Computed values

We ran r²SCAN on a 2D sheet of tungsten disulphide (WS2) and found that its electron affinity (EA) is 4.0 eV.
When Ta3WVC5 (Imm2, #44) is calculated with SCAN, the mean density of states in a window of roughly ±0.2 eV centred on E_F is 0.430 states/eV per atom.